First-principles data

We ran SOGGA on an atomically thin sheet of B2S2O9 (C2, no. 5) (3L) and found that its electron affinity is 2.15 eV.